Simulation summary

Hf2CoN (Cmcm) by r2SCAN+rVV10 → N(E) within ~0.2 eV of EF 0.609 states/eV per atom
Ni2CuZn5 (No. 139) by vdW-DF-cx → N(E) within ~0.2 eV of EF 0.387 states/eV per atom
HfZrV2Ge2 (No. 107), in the unit cell of HfZrNb2Ge2 by HISS → N(E) within ~0.2 eV of EF 0.413 states/eV per atom
SrCa3Ag (No. 221) by LDA (remark: doubtful) → N(E) within ~0.2 eV of EF 1.147 states/eV per atom
Ti2InZn (No. 123) by MS1 → N(E) within ~0.2 eV of EF 1.051 states/eV per atom, average Fermi velocity 2.463 10⁵ m/s
Ag7P (No. 225) by HSE12 (remark: doubtful) → N(E) within ~0.2 eV of EF 0.191 states/eV per atom
MnPt5 (Cmmm) by LDA → N(E) within ~0.2 eV of EF 1.138 states/eV per atom, spin polarization near the Fermi level 23.24 %, maximum local spin moment 3.572 μ_B
Nb2B3 (No. 44) by GGA-PBEsol → N(E) within ~0.2 eV of EF 0.489 states/eV per atom, orientationally averaged unscreened plasma frequency 4.234 eV, direction-averaged ρλ 10.77 10⁻¹⁶ Ω m²